{"formula": "InGaBAs3", "sg": "P3m1", "xc": "PBE", "formation energy [eV/atom]": 0.1}
{"formula": "V2YGdO8", "sg": "I-4m2", "xc": "PBE", "formation energy [eV/atom]": -3.0}